Calculated properties

[RPBE//r²SCAN+rVV10] hydroxylated α-cristobalite SiO2(101) (single silanols, 4.9 OH/nm²), reaction Ge-O-H* + ZnEt2 → Ge-O-ZnEt* + C2H6 (next cycle's ligand exchange; following O-H* + GeCl4 → O-GeCl3* + HCl and then O-GeCl3* + H2O → O-GeCl2(OH)* + HCl and then O-GeCl2(OH)* + H2O → O-GeCl(OH)2* + HCl and then O-GeCl(OH)2* + H2O → O-Ge(OH)3* + HCl; the grafted Ge is bonded to one O of the surface), cell area 1.63 nm² (remark: not checked against measurements): initial-state adsorption energy ΔE_ads (negative if energetically favourable) = 0.51 eV, overall reaction energy at the most favourable site found (isolated reactants → isolated products) = -0.80 eV